We ran DFT-r2SCAN on Mg2BO3F in Pnma and found that its mean static permittivity is 7.1, its mean polar phonon is 79 meV and its mean phonon is 61 meV.

When Li7TaO6 in R3 is calculated with DFT-r2SCAN, the mean static permittivity is 11.7, the mean polar phonon is 83 meV and the mean phonon is 52 meV.